SiGe (C2/c, #15) by LAK → calculated max. energy gap near E_F 1.086 eV, calculated energy separation between the highest filled and lowest empty states 1.086 eV [experiment: Si0.5Ge0.5 (alloy, amorphous): optical gap = 1.43 eV (film, hydrogenated a-Si,Ge:H, about 50 at.% Ge, magnetron sputtered, Tauc plot)]
rock-salt CaSe (Fm-3m), As substituting for Se, 1 in 16 by DFT-PBE (remark: doubtful: the moment doesn't fit the electron count, so bands are partly filled on this k-mesh) → calculated max. energy gap near E_F 1.730 eV, calculated energy separation between the highest filled and lowest empty states 0.000 eV [experiment: undoped CaSe (NaCl type, Fm-3m): band gap = 3.85 eV (single crystal, 2 K, indirect, X conduction band to Γ valence band)]
rutile HfO2(001) slab (P42/mnm, #136), 9.7 Å slab by DFT-PBE → conduction band minimum below the vacuum level 2.1 eV [experiment: HfO2 (phase not stated): electron affinity = 2.7 eV]
Zr4N4Cl3Br, atomically thin sheet by DFT-r2SCAN (remark: doubtful) → ionisation energy 6.8 eV
tetragonal LaVO4(100) slab, 3.8 Å slab by WC → conduction band minimum below the vacuum level 3.3 eV
In4P3N (P-43m, #215), neutral phosphorus-on-indium antisite defect (P_In), 32-atom simulation cell by DFT-PBE → average outward breathing displacement of the defect's nearest neighbours -0.045 angstrom, largest host-atom relaxation distance 0.334 angstrom
Bi2Pd (I4/mmm), sheet, 1 layer by PBE+D3(BJ) → mean nearest-neighbour distance 2.962 angstrom, thickness t measured between outermost atomic centres 3.716 angstrom, unit-cell edge length a 3.263 angstrom
α-quartz SiO2 (P3221), (0001) surface, 9.1 Å film by WC → ionisation energy 8.4 eV [experiment: SiO2 (amorphous): ionisation energy = 9.4 eV]